DFT results

tetragonal LiYO2 in P4/nmm, on the lattice of LiBiO2 | DD-RSH-CAM | theoretical lowest direct bandgap: 4.711 eV | median energy of optical transitions: 11.51 eV
orthorhombic Ba4AgAuO6 in Cmcm, at 5 GPa | HSE06 hybrid DFT | theoretical lowest direct bandgap: 3.019 eV
rhombohedral Ga7P2As4Sb in R3m | MS0 (remark: doubtful: the gap is so narrow that the bands may be crossed or inverted) | theoretical lowest direct bandgap: 0.049 eV
monoclinic C7H6Cl4N2O2 in Cc | r2SCAN+D3(BJ) | theoretical lowest direct bandgap: 3.000 eV
monoclinic InAl3P2SbAs in Cm, -1% biaxial strain in the (100) plane | r2SCAN meta-GGA | theoretical lowest direct bandgap: 1.350 eV
PbO2 in I41/amd, +2% biaxial strain in the (100) plane | HSE06 hybrid DFT (remark: doubtful) | theoretical lowest direct bandgap: 1.213 eV
monoclinic Ba2SrMgS4 in P2/m | HSE06 hybrid DFT | theoretical lowest direct bandgap: 3.105 eV | hole effective mass (harmonic mean over directions): 0.568 m₀
monoclinic SnZrSSe3 in P21/m | r2SCAN+D3(BJ) | theoretical lowest direct bandgap: 1.119 eV